First-principles data

At the transition-state theory on rev-vdW-DF2//r2SCAN+rVV10 level, the reaction O-Zr(C5H5)(OH)2* + H2O → O-Zr(OH)3* + CpH (co-reactant's ligand exchange; following O-H* + ZrCp(NMe2)3 → O-Zr(C5H5)(NMe2)2* + HNMe2 and then O-Zr(C5H5)(NMe2)2* + H2O → O-Zr(C5H5)(NMe2)(OH)* + HNMe2 and then O-Zr(C5H5)(NMe2)(OH)* + H2O → O-Zr(C5H5)(OH)2* + HNMe2; the grafted Zr is bonded to one O of the surface) on α-cristobalite SiO₂(101) slab with 4.9 single Si–OH groups per square nanometer of surface (1.63 nm² cell) (remark: r2SCAN+rVV10 missed its lab check on barriers; a higher saddle may lie on the way; a lower path may exist) shows a common logarithm of the reaction rate in s⁻¹ per open site under 1 Torr of reactant gas at 100 °C of -0.9, a common logarithm of the reaction rate in s⁻¹ per open site under 1 Torr of reactant gas at 200 °C of -0.3, a common logarithm of the reaction rate in s⁻¹ per open site under 1 Torr of reactant gas at 300 °C of 0.1, a common logarithm of the reaction rate in s⁻¹ per open site under 1 Torr of reactant gas at 400 °C of 0.5, a log10(k/s⁻¹) from the adsorbed state at 100 °C of 1.9 and a log10(k/s⁻¹) from the adsorbed state at 200 °C of 4.3.